wurtzite AlN with Ca on 8.33% of the cation sites and Sn on 8.33% of the cation sites (stress-free, one quasi-random Al40Ca4Sn4N48 cell) was studied in HSE06, where its static permittivity perpendicular to c (at fixed strain) equals 8.47 and its static permittivity along c (at fixed strain) equals 10.24.
Within PBEsol, Zn-doped wurtzite BeO with Zn on 8.33% of cation sites (fully relaxed, single Be44Zn4O48 SQS) (remark: not checked against measurements) is found to have a static permittivity perpendicular to c (at fixed strain) of 7.26, a static permittivity along c (at fixed strain) of 8.11, an optical permittivity perpendicular to c of 3.24 and an optical permittivity along c of 3.30.
anion-substituted WZ Zn0.67Mg0.33O ([S] = 2.08% of anions) (fully relaxed, single Zn32Mg16O47S SQS) was studied in r2SCAN+rVV10 (remark: not checked against measurements), where its static permittivity perpendicular to c (at fixed strain) equals 7.34 and its static permittivity along c (at fixed strain) equals 8.35.
Within HSE06, wurtzite AlN with Ga on 83.3% of the cation sites (stress-free, one quasi-random Ga40Al8N48 cell) is found to have a static permittivity perpendicular to c (at fixed strain) of 8.99 and a static permittivity along c (at fixed strain) of 10.04.